compound & system & method & remark & pre-reaction co-adsorption energy of both molecules, negative if bound [eV] \\
\hline
(101)-oriented alpha-cristobalite SiO$_2$ with a silanol number of 4.9 OH/nm2 (all single silanols) & reaction O-H* + Si2Cl6 + NH3 → O-Si(SiCl3)Cl2* + NH3·HCl (first ligand exchange; SiCl3 = trichlorosilyl), A$_{cell}$ = 1.63 nm² & HSE06-D3(BJ)//r2SCAN+rVV10 with a ωB97M-V cluster correction & not checked against measurements & -1.40 \\